compound; case; theory; remark; net s spin on the atom (in its PAW sphere) [electrons]; net p spin on the atom (in its PAW sphere) [electrons]
a-InGaZnO4 model prepared by cooling at 270 K/ps; "O atom (neighbours Ga at 1.78 Å (which has 4 O), Zn at 1.93 Å (4 O), In at 2.21 Å (5 O); 4.03 Å from the defect) at an O vacancy holding one H (charge 0; as H on metal; the missing O was bonded to 1 In, 1 Ga and 2 Zn; nearest metals Ga at 1.8 Å, Zn at 2.1 Å, In at 2.4 Å, Zn at 2.6 Å and Ga at 2.6 Å)"; HSE06 on r²SCAN geometries; "a learned potential made the glass; this form is never the stable one in HSE06"; 0.003; 0.053